Computed values

bare W(110) vs. amorphous Si3N4, NH2 and NH densities 4.3 and 4.3 nm⁻², initial uptake of tetrakis(dimethylamido)hafnium after the inhibitor 2,2,6,6-tetramethyl-3,5-heptanedione (enol) (100 Pa; a full layer wherever it stays), at 10 Pa precursor by transition-state theory on optB88-vdW//r2SCAN+rVV10 (no better than guessing on published processes) (remark: r2SCAN+rVV10 missed its lab check on sticking probabilities; first steps on ideal surfaces, not a film's selectivity; one patch of a glass that a learned potential made; the slab has a lower form; this approach missed its lab check on selectivity; uptake on W(110) may be too high) → log10[uptake rate on W(110) / uptake rate on Si3N4] at 150 °C 65.8, log10[uptake rate on W(110) / uptake rate on Si3N4] at 250 °C 53.2, log10[uptake rate on W(110) / uptake rate on Si3N4] at 350 °C 44.7